PET-OMat-S (machine-learned potential) run on Ag4CuNiAl2Te8 (C2, #5) finished: Voigt–Reuss–Hill shear modulus = 5.85 GPa, VRH-averaged elastic modulus E = 16.82 GPa, maximum phonon frequency at Γ (simulation cell) = 287.0 cm^-1, Ag2CuAlTe4–Ag2NiAlTe4 mixing energy (I-4 endmembers as reference) = -1.798 meV/atom, Poisson's ratio νH in the Hill approximation = 0.437, longitudinal acoustic velocity (polycrystalline average) = 3.033 km s⁻¹
MACE-MPA-0 (machine-learned potential) run on MgCu3O4 (Pm-3m, #221) finished: Voigt–Reuss–Hill shear modulus = 44.12 GPa, VRH-averaged elastic modulus E = 121.8 GPa, maximum phonon frequency at Γ (simulation cell) = 426.0 cm^-1, Poisson's ratio νH in the Hill approximation = 0.381, longitudinal acoustic velocity (polycrystalline average) = 6.131 km s⁻¹, isotropic aggregate VS = 2.692 km s⁻¹
MACE-MPA-0 (machine-learned potential) run on MgPb3TeS2Se (P1) finished: Voigt–Reuss–Hill shear modulus = 14.01 GPa, VRH-averaged elastic modulus E = 34.76 GPa, maximum phonon frequency at Γ (simulation cell) = 229.2 cm^-1, MgPb3S3Se–MgPb3Te3Se mixing energy (Cm endmembers as reference) = 29.99 meV/atom, Poisson's ratio νH in the Hill approximation = 0.240, longitudinal acoustic velocity (polycrystalline average) = 2.482 km s⁻¹
PET-OMat-S (machine-learned potential) run on MgPbS2 (C2/m, #12) finished: Voigt–Reuss–Hill shear modulus = 33.14 GPa, VRH-averaged elastic modulus E = 83.44 GPa, Poisson's ratio νH in the Hill approximation = 0.259, longitudinal acoustic velocity (polycrystalline average) = 4.317 km s⁻¹, isotropic aggregate VS = 2.462 km s⁻¹, Debye temperature ΘD from the average sound velocity = 288.8 K